According to HSE06 + SOC, electrons in ordered CuInTe₁.₅S₀.₅ in C2, #5 has a 300 K Seebeck coefficient when doped to 1e+18 carriers per cubic centimeter of -217 μV/K, a 300 K Seebeck coefficient when doped to 1e+19 carriers per cubic centimeter of -70 μV/K and a 300 K Seebeck coefficient when doped to 1e+20 carriers per cubic centimeter of -51 μV/K. At the HSE06 + SOC level, electrons in YPdAs in Pnma shows a 300 K Seebeck coefficient when doped to 1e+18 carriers per cubic centimeter of -16 μV/K, a 300 K Seebeck coefficient when doped to 1e+19 carriers per cubic centimeter of -108 μV/K, a 300 K Seebeck coefficient when doped to 1e+20 carriers per cubic centimeter of -82 μV/K and a 300 K Seebeck coefficient when doped to 1e+21 carriers per cubic centimeter of -39 μV/K. At the r²SCAN + SOC level, electrons in CaSn2O5 in P-1 shows a 300 K Seebeck coefficient when doped to 1e+18 carriers per cubic centimeter of -353 μV/K, a 300 K Seebeck coefficient when doped to 1e+19 carriers per cubic centimeter of -168 μV/K and a 300 K Seebeck coefficient when doped to 1e+20 carriers per cubic centimeter of -48 μV/K. At the HSE06 + SOC level, electrons in GaYO₃ in C2/c, #15 shows a 300 K Seebeck coefficient when doped to 1e+18 carriers per cubic centimeter of -382 μV/K, a 300 K Seebeck coefficient when doped to 1e+19 carriers per cubic centimeter of -193 μV/K and a 300 K Seebeck coefficient when doped to 1e+20 carriers per cubic centimeter of -59 μV/K. According to r²SCAN + SOC, holes in RbYSeO₃Cl₂ in P1̄, #2 (remark: The holes are so heavy that they may hop rather than move in bands, which the calculation assumes) has a 300 K Seebeck coefficient when doped to 1e+18 carriers per cubic centimeter of 720 μV/K, a 300 K Seebeck coefficient when doped to 1e+19 carriers per cubic centimeter of 521 μV/K, a 300 K Seebeck coefficient when doped to 1e+20 carriers per cubic centimeter of 324 μV/K and a 300 K Seebeck coefficient when doped to 1e+21 carriers per cubic centimeter of 136 μV/K. According to r²SCAN + SOC, holes in CuNaO in I4/mmm, #139 (remark: The holes are so heavy that they may hop rather than move in bands, which the calculation assumes) has a 300 K Seebeck coefficient when doped to 1e+18 carriers per cubic centimeter of 723 μV/K, a 300 K Seebeck coefficient when doped to 1e+19 carriers per cubic centimeter of 525 μV/K, a 300 K Seebeck coefficient when doped to 1e+20 carriers per cubic centimeter of 333 μV/K and a 300 K Seebeck coefficient when doped to 1e+21 carriers per cubic centimeter of 169 μV/K. According to HSE06 + SOC, electrons in ZnCa₃ON₂ in P4/mmm, #123 has a 300 K Seebeck coefficient when doped to 1e+18 carriers per cubic centimeter of -588 μV/K, a 300 K Seebeck coefficient when doped to 1e+19 carriers per cubic centimeter of -391 μV/K, a 300 K Seebeck coefficient when doped to 1e+20 carriers per cubic centimeter of -203 μV/K and a 300 K Seebeck coefficient when doped to 1e+21 carriers per cubic centimeter of -57 μV/K. At the HSE06 + SOC level, electrons in tetragonal barium tungsten oxide shows a 300 K Seebeck coefficient when doped to 1e+18 carriers per cubic centimeter of -677 μV/K, a 300 K Seebeck coefficient when doped to 1e+19 carriers per cubic centimeter of -480 μV/K, a 300 K Seebeck coefficient when doped to 1e+20 carriers per cubic centimeter of -288 μV/K and a 300 K Seebeck coefficient when doped to 1e+21 carriers per cubic centimeter of -132 μV/K. At the r²SCAN + SOC level, holes in C₂H₅LiS (lithium thioethoxide) in P2₁/c, #14 shows a 300 K Seebeck coefficient when doped to 1e+18 carriers per cubic centimeter of 753 μV/K, a 300 K Seebeck coefficient when doped to 1e+19 carriers per cubic centimeter of 554 μV/K, a 300 K Seebeck coefficient when doped to 1e+20 carriers per cubic centimeter of 356 μV/K and a 300 K Seebeck coefficient when doped to 1e+21 carriers per cubic centimeter of 158 μV/K. At the HSE06 + SOC level, holes in NH₄BAsO₄F in Cc, #9 (remark: The holes are so heavy that they may hop rather than move in bands, which the calculation assumes) shows a 300 K Seebeck coefficient when doped to 1e+18 carriers per cubic centimeter of 808 μV/K, a 300 K Seebeck coefficient when doped to 1e+19 carriers per cubic centimeter of 610 μV/K, a 300 K Seebeck coefficient when doped to 1e+20 carriers per cubic centimeter of 412 μV/K and a 300 K Seebeck coefficient when doped to 1e+21 carriers per cubic centimeter of 215 μV/K. According to HSE06 + SOC, holes in cubic double perovskite WCaSr₂O₆ has a 300 K Seebeck coefficient when doped to 1e+18 carriers per cubic centimeter of 740 μV/K, a 300 K Seebeck coefficient when doped to 1e+19 carriers per cubic centimeter of 542 μV/K, a 300 K Seebeck coefficient when doped to 1e+20 carriers per cubic centimeter of 345 μV/K and a 300 K Seebeck coefficient when doped to 1e+21 carriers per cubic centimeter of 162 μV/K. At the r²SCAN + SOC level, holes in ThTe3 in P21/m (remark: The undoped crystal's own electrons and holes change the coefficient by 10 μV/K or more up to 10¹⁹ per cm³ at 600 K and up to 10²⁰ at 900 K, and the second set's often at heavier doping and lower temperature too. Those values, of which some even have their sign reversed, hang on the gap, and on giving electrons and holes the same relaxation time. r2SCAN usually makes a gap too narrow. HSE06 gives these bands a gap of 0.76 eV) shows a 300 K Seebeck coefficient when doped to 1e+18 carriers per cubic centimeter of 517 μV/K, a 300 K Seebeck coefficient when doped to 1e+19 carriers per cubic centimeter of 322 μV/K, a 300 K Seebeck coefficient when doped to 1e+20 carriers per cubic centimeter of 148 μV/K and a 300 K Seebeck coefficient when doped to 1e+21 carriers per cubic centimeter of 59 μV/K.